Simulation summary

Q: What does r2SCAN-D4//ωB97X-D3(BJ) give for gaseous Rh(NH2)(chd) (name: amido(1,3-cyclohexadiene)rhodium) (remark: not checked against measurements)?
A: The ionisation energy (vertical) is 7.28 eV, the ionization energy (adiabatic) is 7.01 eV, the EA_adiab is 0.29 eV and the first VDE of the corresponding monoanion is 0.70 eV.

Task: estimate the r2SCAN-D4//ωB97X-D3(BJ) result for gaseous BiH2 (name: bismuth dihydride) (remark: not checked against measurements).
Answer: ionisation energy (vertical) 8.36 eV, vertical electron affinity EA_v 1.18 eV, EA_adiab 1.22 eV and first VDE of the corresponding monoanion 1.20 eV

Task: estimate the ωB97M-V//ωB97X-D3(BJ) result for gaseous RuCl4 (name: ruthenium tetrachloride) (remark: not checked against measurements; a ground state's spin is unsure).
Answer: ionisation energy (vertical) 9.90 eV, ionization energy (adiabatic) 9.84 eV, vertical electron affinity EA_v 3.07 eV and EA_adiab 4.25 eV

Q: What does ωB97M-V//ωB97X-D3(BJ) give for gaseous CFCl2Br (name: bromodichlorofluoromethane)?
A: The ionisation energy (vertical) is 11.04 eV.

Q: What does PBE0-D3(BJ)//ωB97X-D3(BJ) give for gaseous GaF3(py) (name: trifluoro(pyridine)gallium) (remark: not checked against measurements)?
A: The ionisation energy (vertical) is 11.02 eV, the adiabatic ionization potential (cation consists of loosely bound fragments) is 10.38 eV, the vertical electron affinity EA_v is 0.83 eV, the EA_adiab is 1.33 eV and the first VDE of the corresponding monoanion is 1.68 eV.

Task: estimate the B2GP-PLYP-D3(BJ)//ωB97X-D3(BJ) result for gaseous WO(OH) (name: hydroxooxotungsten) (remark: not checked against measurements).
Answer: ionisation energy (vertical) 8.66 eV, ionization energy (adiabatic) 7.95 eV and vertical electron affinity EA_v 1.35 eV

Q: What does r2SCAN-D4//ωB97X-D3(BJ) give for gaseous IrI(CO)2 (name: dicarbonyliodoiridium) (remark: not checked against measurements)?
A: The ionisation energy (vertical) is 9.10 eV, the ionization energy (adiabatic) is 8.92 eV and the EA_adiab is 2.31 eV.

Task: estimate the CCSD(T)//ωB97X-D3(BJ) result for gaseous CoMe2 (name: dimethylcobalt) (remark: not checked against measurements; not a one-electron transition, so may not be a spectrum's first strong band).
Answer: ionisation energy (vertical) 8.72 eV

Task: estimate the B2GP-PLYP-D3(BJ)//ωB97X-D3(BJ) result for gaseous InMe(SH) (name: methyl(sulfanyl)indium) (remark: not checked against measurements).
Answer: ionisation energy (vertical) 7.43 eV, ionization energy (adiabatic) 6.50 eV, vertical electron affinity EA_v 1.41 eV, EA_adiab 1.90 eV and first VDE of the corresponding monoanion 2.13 eV

Q: What does PBE0-D3(BJ)//ωB97X-D3(BJ) give for gaseous NbF5(C2H4) (name: (ethylene)pentafluoroniobium) (remark: not checked against measurements)?
A: The ionisation energy (vertical) is 11.60 eV, the vertical electron affinity EA_v is 1.10 eV, the EA_adiab is 2.06 eV and the first VDE of the corresponding monoanion is 2.95 eV.

Q: What does ωB97M-V//ωB97X-D3(BJ) give for gaseous BeH2 (name: beryllium dihydride) (remark: not checked against measurements)?
A: The ionisation energy (vertical) is 11.93 eV and the adiabatic ionization potential (cation consists of loosely bound fragments) is 10.49 eV.

Q: What does PBE0-D3(BJ)//ωB97X-D3(BJ) give for gaseous [AlMe2(OiPr)]2 (name: isopropoxodimethylaluminium dimer) (remark: not checked against measurements)?
A: The ionisation energy (vertical) is 8.32 eV and the ionization energy (adiabatic) is 7.96 eV.